Computed values

Formula  Space group  Functional  Result
hexagonal Li2Ca  -  r2SCAN  rigidity modulus 8.2 GPa; E 21.0 GPa; Poisson's ratio 0.28; density 1.05 g cm⁻³; B 15.7 GPa; universal anisotropy index A^U 0.04
CsRb2CuO2  Pnnm  r²SCAN+rVV10  mh* (∥ b) 6.8 m0; hole effective mass along the a axis 14 m0; mh* along c 31 m0
Zn9GaAl2  P4/mmm  r2SCAN  imaginary part of the interband dielectric function at 3 eV 12; imaginary part of the interband dielectric function at 5 eV 1.5
Cs2LiNiI6  P-3m1  r²SCAN+U+rVV10  mean net atomic charge of Cs from Bader analysis 0.83 e; mean net atomic charge of Li from Bader analysis 0.90 e; mean net atomic charge of Ni from Bader analysis 0.76 e; mean net atomic charge of I from Bader analysis -0.55 e